- La3InHf5Se3S10 (Fmm2): DFT (r2SCAN) density 6.15 g/cm³, signed distance to the hull of all other phases (positive above) 14 meV atom⁻¹, crystal binding energy relative to isolated atoms 5.69 eV per atom, Fermi-level density of states 0.28 per eV per atom